Computed values

Al2CuCoRh2Ti2 (P-4m2) by r2SCAN => calculated band gap 0.00 eV
BiIn2SbO8 (Immm) by HSE06 => calculated band gap 1.25 eV
B2AsSb (R3m) by DD-r2SCANH => calculated band gap 1.25 eV
ZnBa3Se4 (R-3c), uniaxial [0001] strain of +0.8% by PBEsol => calculated band gap 1.63 eV
chlorine azide (Cmc21), P = 2 GPa by HSE06+D3 => calculated band gap 3.68 eV
AgC5N6H3 (P21/c), uniaxial [001] strain of +1.2% by DD-r2SCANH => calculated band gap 3.98 eV
Cd6SnSiNF (F-43m) by HISS => calculated band gap 0.00 eV
C5H5Cl3Zr (P21/m), P = 1.5 GPa by HSE06+D3 => calculated band gap 4.49 eV
orthorhombic strontium molybdate(IV), uniaxial [001] strain of -0.75% by HSE06 => calculated band gap 0.00 eV
NTe (Cmcm), started as P21/c by HSE06 => calculated band gap 0.00 eV
W2Ta (P63/mmc) by HSE06 => calculated band gap 0.00 eV
Al2S3 (C2/c) by PBE0 => calculated band gap 2.50 eV; vs measured: Al2S3 (α, P61): band gap = 4.1 eV (300 K)
Pd4BaO8 (R-3m), fixed BaNi4O8 cell by r2SCAN (remark: doubtful: a missing or small moment may come from starting with too little spin, or none) => calculated band gap 0.00 eV
CaMg2CdTe3Se (Cmcm) by HSE06 => calculated band gap 0.74 eV
RuPdAs (F-43m) by PBEsol+DMFT => calculated band gap 0.00 eV
Ru4Hf3Ge4 (Immm), fixed Hf3Ni4Ge4 cell by PBEsol => calculated band gap 0.00 eV